Calculated properties

At the PBE+D4 level, orthorhombic ordered InAs₀.₆Sb₀.₄ [Imm2] (remark: doubtful: it includes the strain energy of another functional's geometry) shows a formation energy from the elements of -0.1 eV/atom.
At the PBEsol level, SnSi4C3Ge2 [I-4m2] shows an atomic volume of 15 Å³ per atom.